Task: estimate the PBEsol result for C_O in the a-HfO2/a-SiO2 stack between TiN(001) contacts with 1.7 excess O per nm² (in the electrode's outer plane at interface 2 (with the amorphous SiO2), at a site bonded to 1 Si + 1 Ti, 8.6×10¹³ per cm²) (remark: one site in one model; the defect moves or rebonds away from this site).
Answer: Bader charge of the C atom -0.87 e